Calculated properties

BLiO₄Si (space group I4̄) by r2SCAN meta-GGA -> ρ 2.78 g/cm3, energy above the convex hull of competing phases 65 meV atom⁻¹, crystal binding energy relative to isolated atoms 6.11 eV per atom
Mg7Zr2S11 (space group C2/m) by HSE06 hybrid DFT -> calculated E_g (direct) 2.44 eV
AgF2 (space group Pna21) by r2SCAN meta-GGA -> maximum local magnetic moment 0.48 μB, volume magnetization μ_0M 0.00 T, energy change from FM to the most stable non-FM ordering -72 meV per magnetic atom; vs observed: AgF2 (orthorhombic, Pbca): ordered moment 0.66 μB (for Ag, 4.2 K)
MgNa₂Pb (space group P6₃/mmc) by r2SCAN+rVV10 -> magnetic moment 0.00 μB per atom